First-principles data

[rev-vdW-DF2] CH3CCH2N(CH3)CH3/NiAl(110) with mixed Al/Ni termination: net Bader charge of the adsorbate = -1.03 e, work function shift on adsorption at 1 adsorbate per 0.94 nm² = -1.10 eV, highest harmonic wavenumber of the adsorbate = 3028 1/cm
[r2SCAN] RuAl [Pm-3m], freestanding 1.05 nm thick membrane with (110) surface orientation, made, 5 atomic layers thick, top surface covered by an ordered oxygen overlayer at 7.9 atoms nm⁻², T = 300 K, current ∥ [001] (remark: not checked against measurements; magnetic here, unlike the bulk, perhaps spuriously; functionals differ widely on its moments): G_ball/W (ΔE_F = -0.2 eV) = 15.4 G₀/nm, G_ball/W (ΔE_F = -0.1 eV) = 14.7 G₀/nm, G_ball/W (ΔE_F = +0.1 eV) = 13.2 G₀/nm, G_ball/W (ΔE_F = +0.2 eV) = 11.8 G₀/nm
[RPBE//r2SCAN+rVV10] pristine Cu(111), reaction Hf(OiPr)4 → Hf(OiPr)3* + OiPr* (Hf(OiPr)4 = tetraisopropoxohafnium), surface cell area 1.48 nm² (remark: not checked against measurements): energy of the adsorbed products relative to the separated reactants = 1.57 eV
[ωB97M-V//PBE0-D3(BJ)] gas-phase reaction CoF2 + NH3 → CoF(NH2) + HF (remark: not checked against measurements): enthalpy change of the reaction at 298 K = 63.3 kJ/mol, Gibbs energy change on reaction at 298 K and 1 bar = 59 kJ/mol, Gibbs energy change on reaction at 500 K and 1 bar = 57 kJ/mol, Gibbs energy change on reaction at 700 K and 1 bar = 54 kJ/mol
[HISS] interstitial O near the interface of amorphous Al2O3 on amorphous InGaZnO4, 1.5 Å into the amorphous InGaZnO4 from interface 1, bonded to 1 O at charge +2, bonded to 1 Al + 1 Ga at charge -2, Fermi level at the VBM of amorphous InGaZnO4, against O2 molecules (remark: one site in one model; includes a wider rearrangement of the stack; not converged with the cell's size; its depth differs with its charge; not checked against measurements): defect formation energy in charge state -1 = 4.48 eV
[B2GP-PLYP-D3(BJ)//ωB97X-D3(BJ)] dissociative ionization of gaseous MoCl2(CO) by electron impact to give MoCl2 + CO⁺ + 2 e⁻ (remark: not checked against measurements; a ground state's spin is unsure): thermochemical onset at 0 K = 15.10 eV
[HSE06 on r2SCAN geometries] amorphous InGaZnO4 of low density (5.53 g/cm³), O atom (bonded to 2 In and 2 Zn at 2.05 to 2.15 Å), defect-free, quenched sample 5 (remark: such values missed their lab check; a learned potential made the glass): ¹⁷O quadrupolar coupling constant C_Q = 2.11 MHz
[r2SCAN molecular dynamics] a-SiO2 with 1.4 free OH/nm², one impact of a neutral 15 eV Ar atom, incident along the normal, aimed at a point 0.1 Å from the middle of the widest gap between the top atoms, on a line that passes 0.78 Å from O 3.4 Å below the top and 1.48 Å from Si 3.7 Å below the top, slab at 0 K, depths below the host's highest atom, negative above it (remark: one trajectory, not a mean; a learned potential made the glass): instantaneous depth of the bombarding particle 1.3 fs into the trajectory = -0.59 Å, instantaneous depth of the bombarding particle 8.8 fs into the trajectory = 0.04 Å, instantaneous depth of the bombarding particle 16.3 fs into the trajectory = 0.68 Å, instantaneous depth of the bombarding particle 23.8 fs into the trajectory = 1.30 Å, instantaneous depth of the bombarding particle 32.8 fs into the trajectory = 1.94 Å, instantaneous depth of the bombarding particle 46.3 fs into the trajectory = 2.50 Å
[r2SCAN+rVV10] wurtzite-structure AlN containing 8.33 at.% zinc and 4.17 at.% tantalum relative to total cations, zero pressure, one Al42Zn4Ta2N48 SQS: average effective coordination number of N = 3.9, average length of bonds to N = 1.901 Å
[rev-vdW-DF2 with spin-orbit coupling] single-layer BN stacked on polar single-layer CuInP2Se6, BN on the polar layer's Cu-bearing face, √7×√7 on 1×1 cells twisted by 19°, polar layer strained to fit with its dipole pointing at the interface (remark: not checked against measurements): valence band maximum relative to the vacuum above (at Γ in the supercell's folded zone) = -5.570 eV, fraction of the VBM state localized on layer 1 from the bottom = 100 %, fraction of the VBM state localized on layer 2 from the bottom = 0.00 %, CBM energy vs. upper vacuum level (supercell Γ point) = -4.848 eV, contribution of layer 1 from the bottom to the conduction band minimum = 99 %, contribution of layer 2 from the bottom to the conduction band minimum = 1 %
[r2SCAN+rVV10] wurtzite GaN doped with 33.3% Gd on the cation sites, (0001) film, -2% epitaxial strain, one Ga32Gd16N48 SQS supercell: average effective coordination number of Ga = 4.0, average length of bonds to Ga = 1.962 Å, average effective coordination number of Gd = 4.0, average length of bonds to Gd = 2.250 Å, average effective coordination number of N = 3.5, average length of bonds to N = 2.008 Å
[PBEsol on r2SCAN+rVV10 geometries] rutile TiO2 with 1 Ti replaced by Sr and 1 oxygen vacancy in a supercell of 8 formula units, energetically most favorable arrangement found, stress-free monoclinic cell (Cm), referred to ideal rutile axes with a ≤ b (remark: not checked against measurements): average BEC of O along a = -2.51 e, average Born effective charge of O along the b axis = -2.51 e, mean cc component of the Born effective charge tensor of O = -2.89 e
[r2SCAN+rVV10] one Al atom on free-standing pristine monolayer 1H-MoS2 (remark: this method missed its lab check): E_sheet + E_free atom − E_sheet+atom at the most stable site = 1.57 eV, penetration transition-state energy vs. free atom = 1.89 eV, adsorption energy at the most stable site relative to bulk Al, negative if more stable than the bulk = 2.16 eV, saddle-point energy for Al permeation through the sheet, relative to bulk Al = 5.62 eV
[HSE06+rVV10 on r2SCAN+rVV10 geometries] one Mo atom on free-standing monolayer 1T-ZrS2 with two S vacancies, one in each face and as close as they can be, where it lands, in a periodic sheet of 46 atoms: E_HOMO − E_vac (atom side) = -5.42 eV, absolute LUMO level on the vacuum scale, atom side = -4.89 eV
[transition-state theory on rev-vdW-DF2//r2SCAN+rVV10] H-covered AlN(0001)-2×2 with N adatoms, reaction H* + H* → H2(g) (recombinative desorption) at an adatom and the nearest rest atom (N-H and Al-H), cell area 1.00 nm² (remark: r2SCAN+rVV10 missed its lab check on barriers): decadic logarithm of the unimolecular rate constant in s⁻¹ for barrier crossing at 1100 °C = 3.4, decadic logarithm of the unimolecular rate constant in s⁻¹ for barrier crossing at 1350 °C = 5.0, decadic logarithm of the unimolecular rate constant in s⁻¹ for barrier crossing at 1600 °C = 6.1
[PBE0-D3(BJ)//ωB97X-D3(BJ)] gas-phase MnOF2 fragmenting into MnOF and atomic fluorine (remark: not checked against measurements): bond dissociation energy at 0 K = 4.00 eV